Computed values

Formula & Symmetry & System & Theory & Remark & Result \\
\hline
monoclinic Hf3CeSi4 & Pm & uniaxial strain ε = +1% along [100] & DFT-PBEsol & doubtful & electronic density of states near the Fermi level (within about 0.2 eV) 0.670 states/eV per atom \\
WMoN2Cl2 & P-6m2 & at 5 GPa & DFT (LDA) & - & cell volume per atom 12.5 Å3/atom \\
LiAgCu & Imma & - & DFT-PBEsol & - & cell volume per atom 15.8 Å3/atom \\
hexagonal WC & P-6m2 & +2.4% shear strain between [1-100] and [11-20] & SCAN & - & electronic density of states near the Fermi level (within about 0.2 eV) 0.135 states/eV per atom; strain energy 4.372 meV atom⁻¹; σ_shear 5.685 GPa \\
tetragonal Pt9Fe2Mn & P4/mmm & - & DFT-PBE & - & electronic density of states near the Fermi level (within about 0.4 eV) 0.925 states/eV per atom; spin polarisation near the Fermi level -19.78 %; largest atomic spin magnetic moment 3.703 μB \\
LuSH & P4/nmm & on the lattice of LaSH & DFT-PBE & - & electron effective mass m* 0.44 m_e \\
orthorhombic Cu3Co7 & Amm2 & uniaxial strain ε = -1% along [010] & DFT-PBEsol & - & lattice parameter along the a axis 4.017 Å; lattice parameter b 2.430 Å; c-axis lattice parameter 21.72 Å; D_calc 9.447 g/cm^3; average nearest-neighbour interatomic distance 2.426 Å; distance from cobalt to the closest atom in its first coordination shell 2.419 Å \\
ZrVN2 & P4/mmm & - & MACE-MPA-0 (machine-learned potential) & not the ground state & cell volume per atom 10.8 Å3/atom \\
Zr2TaNb2N5 & R3m & - & r2SCAN+rVV10 & doubtful: it includes the strain energy of another functional's geometry & E_form -1.54 eV per atom \\
tetragonal ordered InP0.6Sb0.4 & I-4m2 & - & optB88-vdW & doubtful: it includes the strain energy of another functional's geometry & E_form -0.12 eV per atom \\
hexagonal LaH2F & P6/mmm & - & DFT-r2SCAN & - & E_form -1.80 eV per atom \\
fluorite-type CoSi2 & Fm-3m & [001]–[110] shear strain: +1.5% & PET-MAD-S 1.6 (machine-learned potential) & without LO-TO splitting & highest-frequency Γ mode without LO–TO splitting 310 cm^-1 \\